formula	space group	functional	magnetic moment per atom [Bohr magnetons per atom]
tetragonal zinc dihydride	I-42d	r2SCAN	0.00
monoclinic Ca₂La₄Ge₂I₇	C2/m	r2SCAN+rVV10	0.00